Q: What does r²SCAN give for Ca2SrBa6 in Fmmm?
A: The resistivity times mean free path along worst axis is 72.9 ×10⁻¹⁶ Ω m² and the spin polarisation of current is 4 %.

Task: estimate the r²SCAN result for TaZrMg in Cmme.
Answer: resistivity times mean free path along worst axis 36.9 ×10⁻¹⁶ Ω m²

Task: estimate the r²SCAN result for Zn2Mg3Sr in P6/mmm.
Answer: resistivity times mean free path along worst axis 19.6 ×10⁻¹⁶ Ω m²

Q: What does r²SCAN give for Al3CuPt4 in I4/mmm?
A: The resistivity times mean free path along worst axis is 20.3 ×10⁻¹⁶ Ω m².

Q: What does r²SCAN give for ZnIr3La2Ge4 in P-4m2?
A: The resistivity times mean free path along worst axis is 47.2 ×10⁻¹⁶ Ω m².

Q: What does r²SCAN give for InNi7Ca2P3 in I-4m2?
A: The resistivity times mean free path along worst axis is 116 ×10⁻¹⁶ Ω m².

Q: What does r²SCAN give for SnAlTi2 in P4/mmm?
A: The resistivity times mean free path along worst axis is 16.6 ×10⁻¹⁶ Ω m².

Q: What does r²SCAN give for Ga3Zn2Sc2 in Cmcm?
A: The resistivity times mean free path along worst axis is 43.0 ×10⁻¹⁶ Ω m².

Q: What does r²SCAN give for Mg3Pt in P63cm?
A: The resistivity times mean free path along worst axis is 14.9 ×10⁻¹⁶ Ω m².

Task: estimate the r2SCAN+rVV10 result for 1T-CrSe2.
Answer: resistivity times mean free path along worst axis 24.4 ×10⁻¹⁶ Ω m² and spin polarisation of current 35 %

Task: estimate the r²SCAN result for Ni2Ge in P63/mmc.
Answer: resistivity times mean free path along worst axis 11.9 ×10⁻¹⁶ Ω m²

Q: What does r²SCAN give for Ga2Zn2Ag5 in P-1?
A: The resistivity times mean free path along worst axis is 13.3 ×10⁻¹⁶ Ω m².

Task: estimate the r2SCAN+rVV10 result for Y8Ge3SbTe4 in R-3m.
Answer: resistivity times mean free path along worst axis 49.1 ×10⁻¹⁶ Ω m²

Q: What does r²SCAN give for MgCa2GeN in P4/mmm?
A: The resistivity times mean free path along worst axis is 45.3 ×10⁻¹⁶ Ω m².

Task: estimate the r²SCAN result for AgPdRh2Ba6 in R3.
Answer: resistivity times mean free path along worst axis 43.9 ×10⁻¹⁶ Ω m²

Q: What does r²SCAN give for ZnCuZr in P-6m2?
A: The resistivity times mean free path along worst axis is 20.2 ×10⁻¹⁶ Ω m².

Q: What does r²SCAN give for CaMgNi in P-62m?
A: The resistivity times mean free path along worst axis is 19.6 ×10⁻¹⁶ Ω m².

Task: estimate the r²SCAN result for Ga8Rh3La3 in Immm.
Answer: resistivity times mean free path along worst axis 31.3 ×10⁻¹⁶ Ω m²

Q: What does r²SCAN give for Ti3O in Cmmm?
A: The resistivity times mean free path along worst axis is 25.4 ×10⁻¹⁶ Ω m².

Task: estimate the r²SCAN result for Al2Au2AgY in P-3m1.
Answer: resistivity times mean free path along worst axis 17.5 ×10⁻¹⁶ Ω m²

Q: What does r²SCAN give for Zn2CuRh5B2 in P4/mbm?
A: The resistivity times mean free path along worst axis is 35.9 ×10⁻¹⁶ Ω m².

Q: What does r²SCAN give for Ru3V5 in Cmmm?
A: The resistivity times mean free path along worst axis is 14.3 ×10⁻¹⁶ Ω m² and the spin polarisation of current is 1 %.

Task: estimate the r²SCAN result for AgRhCa2 in P4/mmm.
Answer: resistivity times mean free path along worst axis 23.9 ×10⁻¹⁶ Ω m²

Q: What does r²SCAN give for Y4Pt2O in P21/m?
A: The resistivity times mean free path along worst axis is 40.5 ×10⁻¹⁶ Ω m².